r2SCAN+D4 predicts that Hg2TeSe in Pmn21 has an energy of mixing from HgSe and HgTe in the Pnma structure of 11.40 meV/atom.